Computed values

| crystal | system | theory | remark | result |
|---|---|---|---|---|
| In₂O₃ with an amorphous structure | O atom (bonded to 3 In at 2.07 to 2.14 Å), pristine structure from quench run 3 | LAK on r²SCAN geometries | such values missed their lab check; a learned potential made the glass | ¹⁷O quadrupole coupling C_Q (eQV_zz/h) 1.14 MHz |
| amorphous InGaZnO4 (cooled at 270 K/ps) | O atom (neighbours Ga at 1.78 Å (which has 4 O), Zn at 1.94 Å (4 O), Zn at 2.00 Å (3 O); 2.73 Å from the defect) at an O vacancy holding one H (charge +1; as H on metal; the missing O was bonded to 1 In, 1 Ga and 2 Zn; nearest metals Zn at 1.6 Å, In at 2.2 Å, Zn at 2.6 Å, Ga at 3.1 Å and In at 3.4 Å) | LAK on r²SCAN geometries | such values missed their lab check; a learned potential made the glass; includes a lasting rearrangement of the glass | ¹⁷O quadrupole coupling C_Q (eQV_zz/h) 4.12 MHz; η_Q 0.62 |
| amorphous InGaZnO_x (In/Ga/Zn molar ratio 2/1/2) | O atom (bonded to 1 In, 1 Ga and 1 Zn; 3.60 Å from the defect) at an O vacancy holding one H (charge -1; as H on metal; the missing O was bonded to 1 In, 1 Ga and 2 Zn; nearest metals Ga at 1.5 Å, In at 1.9 Å, Zn at 2.2 Å, In at 3.0 Å and In at 3.6 Å) | r2SCAN | such values missed their lab check; a learned potential made the glass; metals trap two of the electrons, and in HSE06 such forms are almost never as stable as charge +1 | ¹⁷O quadrupole coupling C_Q (eQV_zz/h) 4.78 MHz; η_Q 0.85 |
| amorphous InGaZnO_x (In/Ga/Zn molar ratio 5/1/6) | O atom (bonded to 2 In and 2 Zn; 3.26 Å from the defect) at interstitial H (charge +1; as a hydroxyl; nearest metals Zn at 2.3 Å, Zn at 2.5 Å, In at 2.5 Å, In at 2.7 Å and In at 2.9 Å) | r2SCAN | such values missed their lab check; a learned potential made the glass | ¹⁷O quadrupole coupling C_Q (eQV_zz/h) -1.82 MHz; η_Q 0.65 |
| amorphous InGaZnO_x (In/Ga/Zn molar ratio 1/1/4) | O atom (bonded to 2 Ga and 1 Zn at 1.84 to 1.96 Å), pristine structure from quench run 1 | r2SCAN | such values missed their lab check; a learned potential made the glass | ¹⁷O quadrupole coupling C_Q (eQV_zz/h) 5.47 MHz; η_Q 0.38 |
| amorphous InGaZnO_x (In/Ga/Zn molar ratio 3/1/2) | O atom (bonded to 1 In, 1 Ga and 1 Zn at 1.82 to 2.13 Å), pristine structure from quench run 7 | r2SCAN | such values missed their lab check; a learned potential made the glass | ¹⁷O quadrupole coupling C_Q (eQV_zz/h) 5.44 MHz; η_Q 0.31 |
| amorphous InGaZnO_x (In/Ga/Zn molar ratio 3/1/1) | O atom (bonded to 3 In and 1 Zn; 3.55 Å from the defect) at interstitial H (charge -1; as a hydroxyl; nearest metals In at 2.5 Å, Zn at 2.7 Å, In at 2.7 Å, In at 2.8 Å and In at 3.1 Å) | LAK on r²SCAN geometries | such values missed their lab check; a learned potential made the glass; it may ionize in a larger cell; metals trap two of the electrons, and in HSE06 such forms are almost never as stable as charge +1; includes a lasting rearrangement of the glass | ¹⁷O quadrupole coupling C_Q (eQV_zz/h) 2.54 MHz |
| amorphous InGaZnO_x (In/Ga/Zn molar ratio 2/1/1) | O atom (bonded to 4 In; to 3 In without the defect; 3.53 Å from the defect) at interstitial H (charge -1; as a hydroxyl; nearest metals In at 2.8 Å, In at 2.8 Å, In at 2.9 Å, In at 3.0 Å and In at 3.1 Å) | r2SCAN | such values missed their lab check; a learned potential made the glass; it may ionize in a larger cell; metals trap two of the electrons, and in HSE06 such forms are almost never as stable as charge +1; includes a lasting rearrangement of the glass | ¹⁷O quadrupole coupling C_Q (eQV_zz/h) 2.49 MHz; η_Q 0.73 |
| amorphous In-Ga-Zn oxide (In:Ga:Zn = 1:2:1) | O atom (bonded to 1 In, 1 Ga and 1 Zn at 1.77 to 2.06 Å), defect-free, quenched sample 4 | r²SCAN with semicore states | such values missed their lab check; a learned potential made the glass | ¹⁷O quadrupole coupling C_Q (eQV_zz/h) 4.33 MHz |
| Ga₂O₃ with an amorphous structure | O atom (bonded to 3 Ga; 3.38 Å from the defect) at interstitial H (charge +1; as a hydroxyl; nearest metals Ga at 2.5 Å, Ga at 2.6 Å, Ga at 2.9 Å, Ga at 3.0 Å and Ga at 3.3 Å) | LAK on r²SCAN geometries | such values missed their lab check; a learned potential made the glass | ¹⁷O quadrupole coupling C_Q (eQV_zz/h) 5.77 MHz |
| amorphous InGaZnO_x (In/Ga/Zn molar ratio 1/3/2) | O atom (bonded to 2 Ga and 2 Zn; 3.27 Å from the defect) at an O vacancy holding one H (charge -1; as H on metal; the missing O was bonded to 2 Ga and 1 Zn; nearest metals Zn at 1.2 Å, Ga at 1.8 Å, Ga at 2.2 Å, Zn at 3.1 Å and Zn at 3.6 Å) | LAK on r²SCAN geometries | such values missed their lab check; a learned potential made the glass; metals trap two of the electrons, and in HSE06 such forms are almost never as stable as charge +1; includes a lasting rearrangement of the glass | ¹⁷O quadrupole coupling C_Q (eQV_zz/h) 2.12 MHz |